Computed values

Crystal; Space group; System; Functional; Remark; Interstitial Cu migration barrier along the lowest-energy path [eV]
rhombohedral calcium metagermanate; #148; ion: Cu, by: interstitial, directions: 1; r2SCAN (on a learned potential's structures, which DFT didn't relax again where its forces were small, with any size correction from that potential's own relaxations); -; 1.90
hexagonal Ba3O9Te2; #194; ion: Cu, by: interstitial, directions: 1; r2SCAN (on a learned potential's structures, which DFT didn't relax again where its forces were small, with any size correction from that potential's own relaxations); here with no correction for the supercell's size; 2.06
orthorhombic Ba8Hf3O24Sb4; #65; ion: Cu, by: interstitial, directions: 1; r2SCAN (on a learned potential's structures, which DFT didn't relax again where its forces were small, with any size correction from that potential's own relaxations); -; 3.41
ilmenite-type MnGeO3; R-3; ion: Cu, by: interstitial, directions: 1; r2SCAN+U (on a learned potential's structures, which DFT didn't relax again where its forces were small, with any size correction from that potential's own relaxations); -; 1.30
Sr3CdO4; I-43m; ion: Cu, by: interstitial, directions: 1; r2SCAN (on a learned potential's structures, which DFT didn't relax again where its forces were small, with any size correction from that potential's own relaxations); -; 2.74
triclinic Ca8In2O11; #2; ion: Cu, by: interstitial, directions: 1; r2SCAN (on a learned potential's structures, which DFT didn't relax again where its forces were small, with any size correction from that potential's own relaxations); -; 3.15
6H-silicon carbide; -; -; r2SCAN (on a learned potential's structures, which DFT didn't relax again where its forces were small, with any size correction from that potential's own relaxations); -; 1.67
BaBe3O4; P-62c; ion: Cu, by: interstitial, directions: 1; r2SCAN (on a learned potential's structures, which DFT didn't relax again where its forces were small, with any size correction from that potential's own relaxations); -; 1.46
CeTh3O8; Pm-3m; ion: Cu, by: interstitial, directions: 1; r2SCAN (on a learned potential's structures, which DFT didn't relax again where its forces were small, with any size correction from that potential's own relaxations); here with no correction for the supercell's size; 1.80
triclinic gadolinium pyrosilicate; -; -; r2SCAN (on a learned potential's structures, which DFT didn't relax again where its forces were small, with any size correction from that potential's own relaxations); -; 1.29
cubic Ba3O12Sc2Te2; #224; ion: Cu, by: interstitial, directions: 1; r2SCAN (on a learned potential's structures, which DFT didn't relax again where its forces were small, with any size correction from that potential's own relaxations); -; 3.86
monoclinic Mg15O18V2; #12; ion: Cu, by: interstitial, directions: 1; r2SCAN+U (on a learned potential's structures, which DFT didn't relax again where its forces were small, with any size correction from that potential's own relaxations); -; 3.54
rhombohedral Ba8O24Ta4Zr3; #166; -; r2SCAN (on a learned potential's structures, which DFT didn't relax again where its forces were small, with any size correction from that potential's own relaxations); -; 2.24
Rh2O3(II)-type aluminium oxide; -; ion: Cu, by: interstitial, directions: 1; r2SCAN (on a learned potential's structures, which DFT didn't relax again where its forces were small, with any size correction from that potential's own relaxations); -; 0.45
monoclinic Cr8O24Y7; #8; ion: Cu, by: interstitial, directions: 1; r2SCAN (on a learned potential's structures, which DFT didn't relax again where its forces were small, with any size correction from that potential's own relaxations); here with no correction for the supercell's size; 6.40
orthorhombic Ga2O5Si; #58; ion: Cu, by: interstitial, directions: 1; r2SCAN (on a learned potential's structures, which DFT didn't relax again where its forces were small, with any size correction from that potential's own relaxations); -; 2.49